crystal, space group, theory, result
CuMg₂Si₂, "C2/m, no. 12", r2SCAN meta-GGA, mean net atomic charge of Mg from Bader analysis 1.61 e; mean net atomic charge of Cu from Bader analysis -0.69 e; mean net atomic charge of Si from Bader analysis -1.27 e
TaTiB₄, "P6/mmm, no. 191", r2SCAN meta-GGA, mean net atomic charge of Ti from Bader analysis 1.51 e; mean net atomic charge of Ta from Bader analysis 1.53 e; mean net atomic charge of B from Bader analysis -0.76 e
Ag₃Pd₄Sb, "I4/mmm, no. 139", r2SCAN meta-GGA, DOS at the Fermi level 0.31 per eV per atom
Sr6ZrO8, Fm-3m, r2SCAN meta-GGA, EFG Vzz (Sr) 7.60 ×10²¹ V/m²; quadrupole asymmetry parameter for strontium 0.65; Sr quadrupolar coupling constant CQ (absolute value) 56.0 MHz; highest Sr NQR frequency 9.01 MHz; EFG Vzz (Zr) 0.00 ×10²¹ V/m²
C₂₆H₄₂N₄, "P1̄, no. 2", r2SCAN+rVV10, formation energy relative to the convex hull 138 meV atom⁻¹; cohesive energy (E_coh) 4.49 eV atom⁻¹; ρ 1.23 g/cm^3
C6H16In2N2Se5, C2/c, r2SCAN+SOC, spin splitting ΔEVB 0.00 meV; linear spin-splitting coefficient for holes 0.00 eV Å; CB spin splitting 0.00 meV; linear spin-splitting coefficient of the conduction band 0.00 eV Å
In₇Mg₅Sr, "Imm2, no. 44", r2SCAN meta-GGA, partial DOS of Sr 4d states at EF per eV and Sr atom 0.36; partial DOS of In 5s states at EF per eV and In atom 0.11; partial DOS of In 5p states at EF per eV and In atom 0.37
AuCaF₅, "P1̄, no. 2", r2SCAN meta-GGA, formation energy -2.47 eV atom⁻¹